Computed values

| Formula | Case | Theory | Remark | Stable charge with the Fermi level at the VBM of amorphous InGa3Zn2O8 [e] | Stable charge with the Fermi level at the CBM of amorphous InGa3Zn2O8 [e] |
|---|---|---|---|---|---|
| In_Al point defect close to the interface of amorphous Al2O3 on amorphous InGa3Zn2O8 | 2.3 Å from interface 2 in a-Al2O3, coordinated by 4 O | TASK | one site in one model; shallow levels aren't counted | 2 | 0.00 |